Calculated properties

beta-Si3N4 in P63/m, Ge on N's site, charge 0, spin 1/2, on the N site with 3 Si at a mean 1.73 Å, about C3h symmetry, nucleus: N with 3 Si at 1.73 Å, 5.77 Å from the atom with the most spin, mean of 2 alike by hybrid DFT (HSE06) (remark: this charge is never the stable one) -> ¹⁴N isotropic hyperfine coupling constant 0.56 MHz, nitrogen-14 anisotropic hyperfine parameter (A∥ − a)/2 0.23 MHz, ¹⁴N NQCC -2.32 MHz, electric field gradient asymmetry parameter 0.00, ∫(ρ↑ − ρ↓) dV over the atom's Voronoi cell 0.004 electrons, integrated p spin density inside the atomic PAW sphere 0.002 electrons